Calculated properties

| Compound | Symmetry | Theory | Result |
|---|---|---|---|
| MgSnF6 | P312 | r2SCAN | minimum tin–fluorine bond distance d_min 1.97 Å; minimum magnesium–fluorine bond distance d_min 1.99 Å |
| La2H2TeSe | P-3m1 | r2SCAN | minimum lanthanum–hydrogen bond distance d_min 2.42 Å; minimum lanthanum–selenium bond distance d_min 3.13 Å; minimum hydrogen–tellurium bond distance d_min 3.27 Å |